{"compound": "Al(111) (clean surface)", "system": "Pt atom (in C3H9Pt; bonded to 3 C, and to 4 Al of the surface) of reacted Pt(MeCp)Me3 (split into C3H9Pt (on Al) and C6H7 (on Al)), coverage 0.91 per nm²", "method": "PBEsol ΔSCF on r²SCAN+rVV10 geometries", "remark": "not checked against measurements; other products may be lower; less sure for a transition metal in a compound", "core-level Pt 4f7/2 binding-energy shift (relative to Pt bonded to 8 C in gaseous Pt(MeCp)Me3, after adding the adsorbate-free surface's work function) [eV]": -2.00}